Calculations on Ti(CH3C(CH2)CH3)Br3(ad) → TiBr3(ad) + CH3C(CH2)CH3(ad) (γ-TiAl(110) slab, Al termination) with harmonic transition-state theory on rev-vdW-DF2 (remark: this method missed its lab check on barriers; the barrier may be far too high, as the path may not begin at the reactant's lowest pose; no saddle, as the path falls straight to the products) yield a log10 k_fwd (s⁻¹) at 200 °C of 10.6, a log10 k_fwd (s⁻¹) at 300 °C of 11.3, a log10 k_fwd (s⁻¹) at 400 °C of 11.7 and a log10(k_rev/s⁻¹) at 300 °C, per site at unit coverages of 8.1.
With r2SCAN, we obtain for Lu/Ta co-substituted Pca2₁ HfO2 (Lu on 6.25% of cation sites, Ta on 6.25% of cation sites) (σ = 0, Hf28Lu2Ta2O64 SQS (one configuration), homogeneous P reversal through P4_2/nmc) (remark: the same calculation in r2SCAN+rVV10 missed its lab check; real films switch at far lower fields) an intrinsic switching field from the maximum slope of the energy path, forward of 20.4 MV/cm and a homogeneous-switching coercive field from the path's steepest slope, backward of 16.1 MV/cm.
Calculations on a freestanding (100)-oriented monoclinic ZrO2 (P21/c) thin film with a thickness of 6 cation layers (each surface carrying 3 added H2O per 28 Å²) with HSE06 on r2SCAN+rVV10 geometries (remark: the same calculation in r2SCAN+rVV10 missed its lab check) yield an E_surf (mean of both faces, relative to the crystal and free H2O at 0 K) of -0.2 J m⁻² and a ΔE_ads per H2O vs. the bare slab (exothermic if negative) of -1.080 eV.
Calculations on the hydrolytic cleavage by liquid water of the Si–O bond in SiF3-OSi(NH2)3 (a molecular model of SiO_xN_y) (in neat water with 3 additional explicit waters, associative route) with ωB97M-V/SMD//B3LYP-D4 (remark: this method missed its lab check; the change with temperature is unreliable; a lower path may exist) yield a Gibbs free energy of activation ΔG‡ at 80 °C for the greatest climb from the reactants or any previously reached minimum of 57.4 kJ mol⁻¹, a log₁₀(k_TST/s⁻¹) per bond (pure H₂O, 80 °C) of 4.4, a Gibbs free energy of activation ΔG‡ at 160 °C for the greatest climb from the reactants or any previously reached minimum of 58.7 kJ mol⁻¹ and a log₁₀(k_TST/s⁻¹) per bond (pure H₂O, 160 °C) of 5.9.
With PBE0-D3(BJ), we obtain for the gas-phase reaction Ti(OiPr)4 → Ti(OiPr)3 + OiPr a Ti-O internuclear distance to the outgoing ligand in the undissociated reactant of 1.800 angstrom, a Σ(Wiberg-Mayer bond orders) to the leaving ligand of 0.95, a relaxed force constant of the cleaved bond, before cleavage of 338 N/m, a Q_Bader(L), L = leaving ligand, reactant geometry of -0.58 e and a bond snapping energy (electronic, unrelaxed fragments) of 438 kJ mol⁻¹.
With PBEsol ΔSCF on r2SCAN+rVV10 geometries, we obtain for a surface Al atom (bonded to 3 O, and to Cl of the adsorbate; 0.5 Å above the adsorbate-free surface's top heavy atom) beside intact adsorbed BCl3 on bare α-Al2O3(0001) (coverage 0.73 per nm²) (remark: its lab check passed, but had no case like this; at best metastable, as a reacted form is lower; a bond of the surface opens) an Al 2p3/2 core-level shift with respect to the substrate line of 0.94 eV.
Calculations on the reaction CoCp(CO)2 → C7H4CoO2* + H* (by C-H scission; CoCp(CO)2 = dicarbonyl(cyclopentadienyl)cobalt) at a full inhibitor layer of bis(dimethylamino)dimethylsilane (bound by SiMe2(NMe2)2 → SiC6H17N2* + ½ H2; 1.9 per nm²) on clean Ru(0001) (cell footprint 1.57 nm²) with r2SCAN+rVV10 (remark: not checked against measurements; an unconfirmed saddle; the inhibitors move aside, over an unknown barrier) yield a transition-state level, with the zero of energy at the separated reactants of 0.57 eV, an activation barrier relative to the adsorbed state of 1.11 eV and a TS energy on the inhibited surface relative to that on the uninhibited surface, each at its best site of 3.79 eV.
With PBEsol ΔSCF on r2SCAN+rVV10 geometries, we obtain for fluorinated anatase TiO2(101), with 5.2 terminal F and 5.2 bridging F per nm² (remark: its lab check passed, but had no case like this; its calibration, in a metal, may not carry over) a Ti 2p3/2 binding energy (interior line, about 8 Å deep, referenced to the vacuum level, calibrated to one measured line) of 464.58 eV.
Calculations on SiH2I2 adsorbed on Ge(100)-(2×1), with one H on each dimer atom (coverage 0.78 per nm², intact) with r2SCAN+rVV10 (remark: not checked against measurements) yield a binding energy to the surface (negative if bound) of -0.41 eV.
With r2SCAN on r2SCAN+rVV10 geometries, we obtain for intact adsorbed Ta(NMe2)5 on bare Rh(111) (coverage 1.01 per nm²) (remark: at best metastable, as a reacted form is lower) a surface work function in the presence of the adsorbate of 3.29 eV.
Calculations on F-covered Cu(110) at a coverage of 11.2 F atoms/nm², starting from the clean surface (simulation cell with a 0.72 nm² cross-section parallel to the surface) with r2SCAN+rVV10 (remark: a rebuilt layer, which a real surface needn't reach; from a provisional projection) yield a mean ICOHP before the modification step for the back bonds to copper that remain intact, at a lifted surface copper atom bonded to 2 of the added fluorine atoms of -1.03 eV and a mean ICOHP of unbroken backbonds to Cu after surface modification (lifted surface Cu bound to 2 of the added F atoms) of -0.33 eV.
Calculations on an O atom (bonded to 1 In and 3 Zn; 3.19 Å from the defect) at an O vacancy (charge 0; the missing O was bonded to 1 In, 1 Ga and 2 Zn; nearest metals Ga at 1.6 Å, Zn at 1.7 Å, In at 2.4 Å, Zn at 2.6 Å and Zn at 3.3 Å) in amorphous indium gallium zinc oxide with an atomic ratio of In:Ga:Zn = 1:1:4 with r2SCAN (remark: not checked against measurements; a learned potential made the glass; with the core hole its sign may differ) yield an initial-state ΔBE(O 1s) vs. the O mean in the defect-free film of 0.03 eV and a ΔE_B(O 1s, initial state) with respect to the same site in the defect-free cell of 0.07 eV.
With harmonic transition-state theory on optB88-vdW//rev-vdW-DF2, we obtain for Ta(NH)Br4* → Ta(NH)Br3* + Br* on the N-terminated ε-TaN(10-11) surface (remark: the same calculation in rev-vdW-DF2 missed its lab check on barriers) a log10 k_fwd (s⁻¹) at 200 °C of 11.9, a log10 k_fwd (s⁻¹) at 300 °C of 12.0, a log10 k_fwd (s⁻¹) at 400 °C of 12.0 and a log10(k_rev/s⁻¹) at 300 °C, per site at unit coverages of 2.8.
With a collision-limit estimate on r2SCAN-D4//PBE0-D3(BJ), we obtain for the gas-phase reaction Ni(CO)3(PEt3) → Ni(CO)2(PEt3) + CO (remark: not checked against measurements) a log10 of the upper limit to the high-pressure-limit rate constant (s⁻¹) at 200 °C of 1.5, a log10 of the upper limit to the high-pressure-limit rate constant (s⁻¹) at 300 °C of 4.6 and a log10 of the upper limit to the high-pressure-limit rate constant (s⁻¹) at 400 °C of 6.7.
Calculations on a surface Mg atom (bonded to 5 O, and to Cl of the adsorbate; level with the adsorbate-free surface's top heavy atom; one of 2 alike) beside intact adsorbed AlCl3 on pristine MgO (100) facet (0.71 nm⁻² coverage) with PBEsol ΔSCF on r2SCAN+rVV10 geometries (remark: its lab check passed, but had no case like this) yield a Mg 2p3/2 core-level shift with respect to the substrate line of 0.75 eV.
Calculations on the first transition state in the aqueous cleavage of the Si-Si bond of SiF3-Si(SiH3)3 (a cluster model of silicon) by water (3 further explicit waters, in pure water, associative path; at this point: Si-O forms and H transfer) with B3LYP-D4/C-PCM yield a Si–Si(leaving group) distance of 2.348 angstrom, a magnitude of the imaginary wavenumber of 209 cm-1, a d(Si–O) of the forming bond of 2.258 angstrom and an angle θ between the incipient bond and the bond to the leaving group (LG) of 178 deg.
With r2SCAN, we obtain for a Zn atom (bonded to 4 O; 3.84 Å from the defect) at an O vacancy holding one H (charge -1; as H on metal; the missing O was bonded to 1 In and 2 Ga; nearest metals Ga at 1.5 Å, In at 1.6 Å, Ga at 2.3 Å, Ga at 3.3 Å and Zn at 3.6 Å) in amorphous indium gallium zinc oxide with an atomic ratio of In:Ga:Zn = 1:4:1 (remark: not checked against measurements; a learned potential made the glass; metals trap two of the electrons, and in HSE06 such forms are almost never as stable as charge +1; without the cell's charged background, about 0.2 eV higher per unit of positive charge; with the core hole its sign may differ) an initial-state ΔBE(Zn 1s) vs. the Zn mean in the defect-free film of 0.08 eV and a ΔE_B(Zn 1s, initial state) with respect to the same site in the defect-free cell of -0.07 eV.
With ωB97M-V//ωB97X-D3(BJ), we obtain for the gas-phase dissociative ionization e⁻ + MoH2F4 → MoHF4 + H⁺ + 2 e⁻ (remark: not checked against measurements) an E_th (thermochemical, 0 K) of 14.94 eV.
Calculations on the gas-phase dissociative electron attachment e⁻ + Hf(NMe2)2(OMe) → Hf(NMe2)2⁻ + OCH3 with PBE0-D3(BJ)//ωB97X-D3(BJ) (remark: not checked against measurements) yield an E_th (thermochemical, 0 K) of 4.81 eV.
Calculations on the reaction H2SO4 + Zr(OH)3(OZr(OH)3) → Zr(OH)3(OS(O)2(OH)) + Zr(OH)4 in aqueous solution (1 molar in pure water, molecules treated as undissociated, explicit solvent omitted) with ωB97M-V/C-PCM//B3LYP-D4 (remark: checked against only a few measurements) yield a Δ_rG(25 °C) of 5.6 kJ mol⁻¹.
Calculations on a Zn atom (bonded to 4 O at 1.86 to 2.13 Å) in amorphous In-Ga-Zn oxide (In:Ga:Zn = 4:2:3) (defect-free, quenched sample 6) with LAK on r2SCAN geometries (remark: such values missed their lab check; a learned potential made the glass) yield a C_Q (e²qQ/h) of ⁶⁷Zn of 30.9 MHz.
With B2GP-PLYP-D3(BJ)//ωB97X-D3(BJ), we obtain for the gas-phase dissociative electron attachment e⁻ + InMe(OMe)2 → In(OMe)2⁻ + CH3 (remark: not checked against measurements) an E_th (thermochemical, 0 K) of -0.02 eV.
Calculations on an adlayer of EtCp on Ni/Si-terminated NiSi(010) (axes b < a < c) (1.73 nm² of surface per periodic cell) with optB88-vdW//rev-vdW-DF2 (remark: not checked against measurements) yield an E_f per adsorbate at 4.6 nm⁻² (average, referenced to CH4(g) and H2(g)) of 6.57 eV.
With ωB97M-V/SMD//B3LYP-D4, we obtain for the second intermediate in the aqueous cleavage of the Si-N bond of Si(NH2)3-NHCH3 (a cluster model of SiCN) by HF with H3O⁺ (3 further explicit waters, etchant at 1 mol/L, its parts already together, associative path; at this point: adduct) a Wiberg index of the scissile Si–N bond to the leaving group of 0.46, a charge of the central Si in Knizia's intrinsic atomic orbital scheme of 1.73 e, a leaving-nitrogen IAO charge of -0.62 e and a new-bond Si–O Wiberg index of 0.64.
With HSE06 on r2SCAN geometries, we obtain for a Zn atom (bonded to 4 O; 3.57 Å from the defect) at an O vacancy holding one H (charge +1; as H on metal; the missing O was bonded to 1 Ga and 2 Zn; nearest metals Zn at 1.8 Å, Zn at 2.6 Å, Ga at 3.5 Å, Zn at 3.6 Å and Zn at 3.6 Å) in a-InGaZnO4 (remark: such values missed their lab check; a learned potential made the glass; includes a lasting rearrangement of the glass; the sign means little, as η is near 1) a C_Q (e²qQ/h) of ⁶⁷Zn of -44.7 MHz.
With HSE06-D3(BJ)//r2SCAN+rVV10, we obtain for the reaction Mo(cht)(CO)3 → Mo(cht)(CO)2* + CO (Mo(cht)(CO)3 = tricarbonyl(cycloheptatriene)molybdenum) at a full inhibitor layer of acetylacetone (enol) (bound by Hacac + NH2* → C5H7O2* + NH3; 3.4 per nm²), less one molecule per cell, on amorphous Si3N4 with 4.3 NH2 and 4.3 NH per nm² (1.16 nm² cell) (remark: not checked against measurements; from a constrained structure, not a true saddle; its edge-sharing tetrahedra may be unusually reactive; one patch of a glass that a learned potential made; the slab has a lower form) a transition-state level, with the zero of energy at the separated reactants of 2.39 eV, an activation barrier relative to the adsorbed state of 3.10 eV and a TS energy on the inhibited surface relative to that on the uninhibited surface, each at its best site of 1.90 eV.
Calculations on aqueous-phase scission of the silicon–oxygen bond in Si(OH)3-OSiH3 (a molecular model for SiO2) by H2O2 (whose oxygen–oxygen bond stays intact) (microsolvated by 3 extra waters, 1 mol/L etchant, associative route) with DLPNO-CCSD(T)/CBS//B3LYP-D4 plus ωB97M-V/SMD solvation (remark: this method missed its lab check) yield a reactant-complex free energy at 25 °C, referenced to the free reactants of 25.1 kJ mol⁻¹, a Gibbs free energy of the intermediate (adduct) relative to the separated reactants at 25 °C of 87.3 kJ mol⁻¹, a ΔG(separated reactants → TS2) for Si–O bond cleavage with transfer of hydrogen at 25 °C of 98.2 kJ mol⁻¹ and a relative Gibbs energy of the post-reaction complex (25 °C, separated reactants as zero) of 52.6 kJ mol⁻¹.
With r2SCAN+rVV10, we obtain for bis(acetylacetonato)dioxomolybdenum adsorbed on a full inhibitor layer of bis(dimethylamino)dimethylsilane (bound by SiMe2(NMe2)2 → SiC6H17N2* + ½ H2; 2.0 per nm²), less one molecule per cell, on bare Mo(110) (1.54 nm² cell) (remark: not checked against measurements) an adsorption energy of the intact molecule, negative when bound of -5.74 eV.
Calculations on a molybdenum-for-aluminum substitution in cubic AlP (charge state +1, 2 unpaired electrons) with r2SCAN yield a Mo displacement from the ideal lattice site of 0.01 angstrom.
Calculations on gaseous Hdmamp⁺ (doublet, cation of: 1-dimethylamino-2-methyl-2-propanol) with ωB97X-D3(BJ) yield a minimum Hirshfeld charge on a single CH3 group of 0.06 e, a highest Hirshfeld charge on any CH3 group of 0.27 e, a net Hirshfeld charge on the N atom of 0.10 e, a Hirshfeld partial charge on the CH2 unit of 0.18 e, a Hirshfeld charge on the C atom not bonded to H of 0.07 e and a Hirshfeld partial charge on the OH unit of -0.02 e.
With PBE0-D3(BJ), we obtain for the gas-phase reaction Be(OEt)2 → BeH(OEt) + MeCHO (remark: not checked against measurements) a molar enthalpy of reaction, Δ_rH_m, at 298 K of 203.9 kJ mol⁻¹ and an entropy of reaction, ΔS_rxn (T = 298 K, P = 1 bar) of 163 J/(mol K).
Calculations on gaseous TiCpMe (name: (cyclopentadienyl)(methyl)titanium) with ωB97M-V without VV10//ωB97X-D3(BJ) (remark: not checked against measurements) yield a mean electronic polarisability at zero frequency of 15.7 Å³.